DFT results

Crystal; Symmetry; Case; Method; Result; lab value
ditungsten nitride; P-31m; -; MACE-MPA-0 (machine-learned potential); V/N 12.5 Å^3/atom; -
MgAg2ZrSe4; I-4; +2.4% biaxial strain in the (001) plane; DFT-LDA; me* 0.68 m_0; -
VTiNbS6; R3; on the lattice of VHfNbS6; rev-vdW-DF2; "avg. NN distance rNN 2.421 Å; mean distance between the titanium site and the 6 closest atoms 2.441 Å"; -
tungsten(VI) oxide; R-3c; -; DFT-LDA; calculated band gap 0.94 eV; WO3 (phase not stated): band gap = 2.7 eV (indirect, approximate)